{"compound": "Zr₂InTe₃", "space_group": "P3̄m1, #164", "method": "TPSS", "DOS near EF (about ±0.2 eV) [states/eV per atom]": 0.471}
{"compound": "Sc₂YAlO₆", "space_group": "R3, #146", "method": "PBE0", "calculated bandgap [eV]": 7.04}
{"compound": "ordered Hf₀.₅Ti₀.₅O₂", "space_group": "P4̄m2, #115", "method": "PET-MAD-S 1.6 (machine-learned potential)", "atomic volume [Å³/atom]": 10.5}
{"compound": "CdIn₂GeO₆", "space_group": "P6̄m2, #187", "method": "GGA-PBEsol", "ΔEf [eV atom⁻¹]": -1.35}
{"compound": "ordered W₀.₇₅Mo₀.₂₅Fe₂", "space_group": "P3m1, #156", "method": "GGA-PBE", "remark": "doubtful", "DOS near EF (about ±0.4 eV) [states/eV per atom]": 1.160, "DOS spin polarization near EF [%]": 8.19, "largest on-site spin moment [Bohr magnetons]": 1.189}
{"compound": "w-boron nitride", "space_group": "P6₃mc, #186", "system": "biaxially strained by -1.6% in the (112̄0) plane", "measured": "unstrained BN (hexagonal (h-BN), P63/mmc): band gap = 5.8 eV (reflection)", "method": "HSE06@PBE", "calculated bandgap [eV]": 6.50}
{"compound": "HfAu₃", "space_group": "R3̄m, #166", "method": "r2SCAN+rVV10", "ΔEf [eV atom⁻¹]": -0.36}
{"compound": "Sr2HfZrO6", "space_group": "I4/m", "method": "r²SCAN", "hole effective mass (harmonic mean over directions) [m_0]": 2.314}